Calculated properties

1. GaN (gallium nitride), substitutional As impurity at the Ga site, total magnetic moment 0 μB for q = +2 and 1 μB for q = +1: HSE06 + one-dimensional multiphonon theory (remark: one charge is never the lowest (negative U); from an extrapolated curve; near or past the s-wave limit, so it only shows fast capture; such values missed their lab check badly, and real capture can be far faster) direct multiphonon electron capture cross-section at 300 K, charge state +2 4.9e-14 cm², direct multiphonon electron capture cross-section at 150 K, charge state +2 1.8e-14 cm², direct multiphonon electron capture cross-section at 450 K, charge state +2 1.1e-13 cm², electron trapping coefficient at 300 K via direct multiphonon emission, trap charge state +2 prior to capture 1.3e-06 cm³/s, E$_{σ}$ for electron capture near 300 K, initial charge state q = +2 0.05 eV
2. beta-silicon nitride, substitutional As impurity at the Si site, total magnetic moment 1 μB for q = -2 and 0 μB for q = -3: r2SCAN + one-dimensional multiphonon theory with HSE06 coupling (remark: it has rearranged away from the named sites; one charge is never the lowest (negative U); other routes probably dominate; the repulsion is overstated; such values missed their lab check badly, and real capture can be far faster) direct multiphonon electron capture cross-section at 300 K, charge state -2 6.1e-22 cm²
3. monoclinic hafnia, substitutional W impurity at the Hf site, total magnetic moment 1 μB for q = +1 and 2 μB for q = 0: DD-r2SCAN + one-dimensional multiphonon theory with HSE06 coupling (remark: other routes probably dominate; such values missed their lab check badly, and real capture can be far faster) direct multiphonon electron capture cross-section at 300 K, charge state +1 4.4e-21 cm²
4. bixbyite indium(III) oxide (Ia$\bar{3}$), substitutional Cu impurity at the In site, In site surrounded by 6 O atoms averaging 2.18 Å away, m$_{tot}$(q = +1) = 3 μB, m$_{tot}$(q = 0) = 2 μB: HSE06 + one-dimensional multiphonon theory (remark: the spin is unsure; the host also self-traps holes; from an extrapolated curve; such values missed their lab check badly, and real capture can be far faster) direct multiphonon hole capture cross-section at 300 K, charge state 0 3.6e-16 cm², direct multiphonon hole capture cross-section at 150 K, charge state 0 2.3e-16 cm², direct multiphonon hole capture cross-section at 450 K, charge state 0 4.5e-16 cm², nonradiative hole capture coefficient at 300 K, direct multiphonon emission, for a centre initially in charge state 0 1.9e-09 cm³/s, activation energy of the hole capture cross section near 300 K for charge state 0 0.02 eV